When iron at the beryllium position in B2 BeCu (on 1 of 16 sublattice sites) is calculated with DFT (PBEsol), the density of states within about 0.4 eV of the Fermi level is 0.324 states/eV per atom, the spin polarisation near the Fermi level is -20.63 %, the net spin moment of the cell is 1.256 μB and the largest spin moment on one atom is 1.752 μB. We ran rMS-RPBEl on Nb substituting for Zr (16-fold site) in Zr2CoGa in P21/m (1 in 16) and found that its density of states within about 0.4 eV of the Fermi level is 0.829 states/eV per atom. When a neutral indium monovacancy in In$_{3}$Te$_{3}$Y$_{10}$ in P$\bar{6}$2m, #189 (calculated in a cell of 32 atoms) is calculated with HSE12s, the density of states within about 0.4 eV of the Fermi level is 0.704 states/eV per atom. We ran PBEsol+SOC on filled skutterudite NdRu4Sb12 and found that its density of states within about 0.4 eV of the Fermi level is 0.778 states/eV per atom, its largest spin moment on one atom is 3.115 μB and its largest orbital moment on one atom, in size is 1.980 μB. We ran hybrid DFT (HSE06) on Ni$_{2}$SnY$_{5}$ in Fmmm, #69 and found that its density of states within about 0.4 eV of the Fermi level is 0.803 states/eV per atom. When As$_{3}$Cu$_{4}$GeSr$_{2}$ in C222, #21 is calculated with HISS, the density of states within about 0.4 eV of the Fermi level is 0.237 states/eV per atom. When hafnium at the zirconium position in SnTiZr$_{2}$ in P4/mmm, #123 (on 1 of 16 sublattice sites) is calculated with GAM, the density of states within about 0.4 eV of the Fermi level is 1.357 states/eV per atom. When Bi2In2Sb2Te9 in C2/m is calculated with rVV10, the density of states within about 0.4 eV of the Fermi level is 0.292 states/eV per atom, the shear modulus (Hill average) is 14.26 GPa, the Young's modulus (Hill average) is 37.47 GPa and the Poisson's ratio (Hill average) is 0.314. We ran DFT (r2SCAN) on Ag$_{7}$Sn in Fm$\bar{3}$m, #225 (remark: doubtful) and found that its density of states within about 0.4 eV of the Fermi level is 0.274 states/eV per atom. When Pb substituting for Ga in BaIrGa2 in P63/mmc (1 in 16) is calculated with DFT (r2SCAN), the density of states within about 0.4 eV of the Fermi level is 0.602 states/eV per atom. When Bi$_{3}$Ca$_{2}$Zn$_{2}$ in P$\bar{1}$, #2 is calculated with HISS, the density of states within about 0.4 eV of the Fermi level is 0.041 states/eV per atom. We ran DFT-LDA on Hf substituting for In in AuIn2 in Fm-3m (12.5% Hf) and found that its density of states within about 0.4 eV of the Fermi level is 0.402 states/eV per atom.